Simulation summary

Calculations on an O vacancy (charge +1; the missing O was bonded to 1 In, 2 Ga and 1 Zn; nearest metals Ga at 1.8 Å, Zn at 2.3 Å, Ga at 2.4 Å, In at 2.5 Å and Ga at 3.6 Å) in a-In–Ga–Zn–O with cation ratio In:Ga:Zn = 1:2:1 with HSE06 on r²SCAN geometries (remark: not checked against measurements; a learned potential made the glass; this form is never the stable one in HSE06) yield a standard deviation of the whole ESR pattern from In, Ga and H hyperfine splittings of 83.5 mT, a standard deviation of the whole ESR pattern from In, Ga and H hyperfine splittings (without the nucleus that adds most) of 10.6 mT and a participation ratio of the spin (as a share of a cell of about 170 atoms) of 0.030.
Calculations on the ligand-exchange pathway from WF6 + AlCl3 to WClF5 + AlCl2F in the gas phase with PBE0-D3(BJ)//ωB97X-D3(BJ) (remark: not checked against measurements) yield a reaction enthalpy at 298 K of 14.3 kJ/mol.